r²SCAN+D3(BJ) predicts that selenium-site antimony (Sb_Se) (site 2 of 5) in Cd4Zn4S3Se5 [P3m1] (substitution level 1/15) (remark: doubtful: the moment doesn't fit the electron count, so bands are partly filled on this k-mesh) has a cell spin magnetic moment of 0.750 Bohr magnetons and a maximum local spin moment of 0.228 Bohr magnetons. r2SCAN meta-GGA gives yttrium-site hafnium (Hf_Y) in yttrium orthoscandate [Pnma] (substitution level 1/8) a cell spin magnetic moment of 1 Bohr magnetons and a maximum local spin moment of 0.200 Bohr magnetons. r2SCAN meta-GGA gives a neutral scandium-site vacancy (V_Sc) (4-fold site) in Sc6RuCo [I4/mmm] (32-atom supercell) (remark: doubtful) a cell spin magnetic moment of 10.46 Bohr magnetons. DFT (PBEsol) gives a neutral H interstitial in V3NiO8 [C2] (24-atom cell) a cell spin magnetic moment of 1.033 Bohr magnetons and a maximum local spin moment of 1.074 Bohr magnetons. vdW-DF2 predicts that manganese-site rhenium (Re_Mn) (site 1 of 2) in ZnMnSiO5 [P-1] (substitution level 1/4) (remark: not the ground state) has a cell spin magnetic moment of 12 Bohr magnetons and a maximum local spin moment of 3.353 Bohr magnetons. r²SCAN+rVV10 predicts that C substituting for N (site 2 of 3) in Ca2MoN3 [P-1] (1 in 18) has a cell spin magnetic moment of 1 Bohr magnetons and a maximum local spin moment of 0.178 Bohr magnetons. DFT-LDA gives selenium-site iridium (Ir_Se) in beta-indium(II) selenide (substitution level 1/16) (remark: doubtful) a cell spin magnetic moment of 0.001 Bohr magnetons and a maximum local spin moment of 0.000 Bohr magnetons. HSE06 hybrid DFT predicts that boron-site carbon (C_B) in Ta2Co6B [Fm-3m] (substitution level 1/4) has a cell spin magnetic moment of 13.22 Bohr magnetons and a maximum local spin moment of 1.038 Bohr magnetons. r²SCAN+D3(BJ)-ATM predicts that a neutral Sr vacancy in NaSr3TaO6 [R-3c] (44-atom cell) has a cell spin magnetic moment of 2 Bohr magnetons and a maximum local spin moment of 0.522 Bohr magnetons. optB88-vdW predicts that a neutral hydrogen interstitial (H_i) in CsCdN3O6 [R3] (33-atom supercell) has a cell spin magnetic moment of 1 Bohr magnetons and a maximum local spin moment of 0.544 Bohr magnetons. DFT (PBEsol) predicts that tungsten-site nickel (Ni_W) in tetragonal tungstia [P4/ncc] (25% Ni doping) (remark: doubtful: the moment doesn't fit the electron count, so bands are partly filled on this k-mesh) has a cell spin magnetic moment of 2.32 Bohr magnetons and a maximum local spin moment of 0.574 Bohr magnetons. BEEF-vdW gives a neutral tellurium-site vacancy (V_Te) (next to 1 Hf and 2 Zr) in Hf3ZrS5Te3 [Pm] (24-atom supercell) (remark: doubtful: the moment doesn't fit the electron count, so bands are partly filled on this k-mesh) a cell spin magnetic moment of 1.711 Bohr magnetons and a maximum local spin moment of 0.320 Bohr magnetons. DFT-LDA predicts that the neutral aluminum self-interstitial (Al_i) in Al4Sb3P [P-43m] (32-atom supercell) (remark: doubtful) has a cell spin magnetic moment of 0.046 Bohr magnetons and a maximum local spin moment of 0.001 Bohr magnetons. TM gives a neutral indium-site vacancy (V_In) (site 3 of 5) in In5Ga2P3As4 [Cm] (42-atom supercell) (remark: doubtful: the moment doesn't fit the electron count, so bands are partly filled on this k-mesh) a cell spin magnetic moment of 0.555 Bohr magnetons and a maximum local spin moment of 0.103 Bohr magnetons. r²SCAN-L predicts that a neutral Zn vacancy (site 3 of 3) in Sc2Zn3O6 [R3m] (44-atom cell) has a cell spin magnetic moment of 1.998 Bohr magnetons and a maximum local spin moment of 0.333 Bohr magnetons. BEEF-vdW predicts that manganese-site iron (Fe_Mn) (9-fold site) in Ca2Mn2O2SSe [P1] (substitution level 1/8) has a cell spin magnetic moment of 1 Bohr magnetons and a maximum local spin moment of 4.173 Bohr magnetons. DFT (PBEsol) gives carbon-site phosphorus (P_C) (next to 1 H) in ZnC4H2O4 [C2/c] (4.17% P doping) a cell spin magnetic moment of 1 Bohr magnetons and a maximum local spin moment of 0.134 Bohr magnetons. DFT (PBEsol) predicts that a neutral phosphorus antisite on the gallium site (P_Ga) (site 3 of 6) in InGa6P3Sb4 [Cm] (42-atom supercell) (remark: doubtful: the moment doesn't fit the electron count, so bands are partly filled on this k-mesh) has a cell spin magnetic moment of 0.694 Bohr magnetons and a maximum local spin moment of 0.067 Bohr magnetons. r²SCAN+D3(BJ) predicts that oxygen-site fluorine (F_O) (site 3 of 3) in CaLa2ZrO6 [P21/c] (substitution level 1/24) has a cell spin magnetic moment of 1 Bohr magnetons and a maximum local spin moment of 0.278 Bohr magnetons. r²SCAN+rVV10 predicts that a neutral lithium-site vacancy (V_Li) in double perovskite LiLa2SbO6 (40-atom supercell) has a cell spin magnetic moment of 0.974 Bohr magnetons and a maximum local spin moment of 0.078 Bohr magnetons. MGGAC predicts that Sb substituting for Pb in PbHfO3 [P21/m] (12.5% Sb) (remark: doubtful) has a cell spin magnetic moment of 0.333 Bohr magnetons and a maximum local spin moment of 0.018 Bohr magnetons. LAK predicts that a neutral phosphorus-site vacancy (V_P) (site 3 of 4) in In5NP4 [Cm] (30-atom supercell) (remark: doubtful: the moment doesn't fit the electron count, so bands are partly filled on this k-mesh) has a cell spin magnetic moment of 0.556 Bohr magnetons and a maximum local spin moment of 0.084 Bohr magnetons. GAM predicts that a neutral germanium-site vacancy (V_Ge) (6-fold site) in Sn3Ge2SiN8 [R3m] (56-atom supercell) (remark: doubtful: the moment doesn't fit the electron count, so bands are partly filled on this k-mesh) has a cell spin magnetic moment of 3.75 Bohr magnetons and a maximum local spin moment of 0.449 Bohr magnetons. revTPSS gives a neutral cobalt antisite on the antimony site (Co_Sb) in cobalt(II) antimonate [P-31m] (27-atom supercell) (remark: not the ground state) a cell spin magnetic moment of 11 Bohr magnetons and a maximum local spin moment of 2.766 Bohr magnetons.